[anisotropic Eliashberg theory in r2SCAN] monoclinic Ru2GeP [P21/c]: anisotropic Migdal–Eliashberg critical temperature T_c (r²SCAN, SOC-corrected where applicable) = 0.0 K
[anisotropic Eliashberg theory in r2SCAN] Sr2Ag5Al5 [Pmmm]: anisotropic Migdal–Eliashberg critical temperature T_c (r²SCAN, SOC-corrected where applicable) = 0.4 K
[anisotropic Eliashberg theory in r2SCAN] ScO [Pmmn]: anisotropic Migdal–Eliashberg critical temperature T_c (r²SCAN, SOC-corrected where applicable) = 0.0 K
[anisotropic Eliashberg theory in r2SCAN] LaRhCd3 [P21/m]: anisotropic Migdal–Eliashberg critical temperature T_c (r²SCAN, SOC-corrected where applicable) = 0.2 K
[anisotropic Eliashberg theory in r2SCAN] orthorhombic Ti6C4As [Cmcm]: anisotropic Migdal–Eliashberg critical temperature T_c (r²SCAN, SOC-corrected where applicable) = 0.0 K
[anisotropic Eliashberg theory in r2SCAN] hexagonal Pd2Ge: anisotropic Migdal–Eliashberg critical temperature T_c (r²SCAN, SOC-corrected where applicable) = 0.0 K
[anisotropic Eliashberg theory in r2SCAN] Ba4CaMg3 [Pmmm]: anisotropic Migdal–Eliashberg critical temperature T_c (r²SCAN, SOC-corrected where applicable) = 0.1 K
[anisotropic Eliashberg theory in r2SCAN] Sr2Ag5Ga5 [Pmmm]: anisotropic Migdal–Eliashberg critical temperature T_c (r²SCAN, SOC-corrected where applicable) = 2.5 K
[anisotropic Eliashberg theory in r2SCAN] hexagonal Pd5Ba [P6/mmm]: anisotropic Migdal–Eliashberg critical temperature T_c (r²SCAN, SOC-corrected where applicable) = 0.2 K
[anisotropic Eliashberg theory in r2SCAN] hexagonal ZnNiDy [P-62m]: anisotropic Migdal–Eliashberg critical temperature T_c (r²SCAN, SOC-corrected where applicable) = 2.4 K
[anisotropic Eliashberg theory in r2SCAN] orthorhombic RhLa3Se2 [Immm], spin-orbit: if heavy: anisotropic Migdal–Eliashberg critical temperature T_c (r²SCAN, SOC-corrected where applicable) = 1.0 K
[anisotropic Eliashberg theory in r2SCAN] tetragonal La5As4Br [I4/m]: anisotropic Migdal–Eliashberg critical temperature T_c (r²SCAN, SOC-corrected where applicable) = 0.0 K
[anisotropic Eliashberg theory in r2SCAN] orthorhombic Al5Zn5Sr2 [Pmmm]: anisotropic Migdal–Eliashberg critical temperature T_c (r²SCAN, SOC-corrected where applicable) = 0.5 K
[anisotropic Eliashberg theory in r2SCAN] LaAg2Zn3 [P6/mmm]: anisotropic Migdal–Eliashberg critical temperature T_c (r²SCAN, SOC-corrected where applicable) = 1.8 K
[anisotropic Eliashberg theory in r2SCAN] trigonal Al2Zn [P-3m1]: anisotropic Migdal–Eliashberg critical temperature T_c (r²SCAN, SOC-corrected where applicable) = 1.0 K
[anisotropic Eliashberg theory in r2SCAN] AlV4C3 MAX phase: anisotropic Migdal–Eliashberg critical temperature T_c (r²SCAN, SOC-corrected where applicable) = 0.0 K
[anisotropic Eliashberg theory in r2SCAN] Ba2LaO3 [Immm]: anisotropic Migdal–Eliashberg critical temperature T_c (r²SCAN, SOC-corrected where applicable) = 0.7 K
[anisotropic Eliashberg theory in r2SCAN] tetragonal MoNb2B2 [P4/mbm]: anisotropic Migdal–Eliashberg critical temperature T_c (r²SCAN, SOC-corrected where applicable) = 0.0 K
[anisotropic Eliashberg theory in r2SCAN] CaCo2Si2 [I4/mmm]: anisotropic Migdal–Eliashberg critical temperature T_c (r²SCAN, SOC-corrected where applicable) = 0.0 K
[anisotropic Eliashberg theory in r2SCAN] tetragonal Al2Nb3 [P4/mbm]: anisotropic Migdal–Eliashberg critical temperature T_c (r²SCAN, SOC-corrected where applicable) = 0.0 K
[anisotropic Eliashberg theory in r2SCAN] tetragonal BeRhSr [P4/nmm]: anisotropic Migdal–Eliashberg critical temperature T_c (r²SCAN, SOC-corrected where applicable) = 0.0 K
[anisotropic Eliashberg theory in r2SCAN] tetragonal Nb5BaO8 [P4/m]: anisotropic Migdal–Eliashberg critical temperature T_c (r²SCAN, SOC-corrected where applicable) = 0.5 K
[anisotropic Eliashberg theory in r2SCAN] NbO [Pm-3m]: anisotropic Migdal–Eliashberg critical temperature T_c (r²SCAN, SOC-corrected where applicable) = 3.2 K
[anisotropic Eliashberg theory in r2SCAN] orthorhombic MgSc3C4 [Immm]: anisotropic Migdal–Eliashberg critical temperature T_c (r²SCAN, SOC-corrected where applicable) = 0.1 K